* Mg5NiO6 (space group C2/m), (131) slab, terminated by Mg5NiO6 over Mg5NiO6: r²SCAN+U moment within spheres of topmost atoms (Ni) 1.67 μB
* Sr2SnS4 (space group Ama2), (010) slab, terminated by half a layer of Sr over S, from the bulk band edges: HSE06 hybrid DFT electron affinity 1.73 eV
* BeSiAsP (space group Cc), self-trapped electron: r2SCAN meta-GGA (remark: no self-trapped carrier was found) trapping energy 0.00 eV
* AlB2-type hafnium diboride (space group P6/mmm), isolated Fe impurity: r2SCAN meta-GGA (remark: it replaces Hf; with a chemical potential of -3.21 eV for the replaced atom) heat of solution from its element 0.60 eV
* KAu(IO3)4 (space group C2), Cl on O's site, site 4c at 0.12 0.82 0.4: r²SCAN with HSE06 band edges emission width at 300 K (hole capture at charge 0) 0.69 eV
* AgAlTeSe (space group Cc), (010) slab, terminated by AgTe over AlSe: r²SCAN+rVV10 tensile surface stress averaged over directions 0.8 N/m
* lutetium orthoniobate (space group P2/c), substitutional Pm on the Lu site, in the growth that favours it most: r²SCAN with HSE06 band edges formation energy with Fermi level in mid gap 0.22 eV
* caesium hydroxide (space group Pnma), vacancy on the Cs sublattice: r²SCAN with HSE06 band edges (remark: further charges may be stable) unpaired electrons (charge 0) 1, unpaired electrons (charge -1) 0.00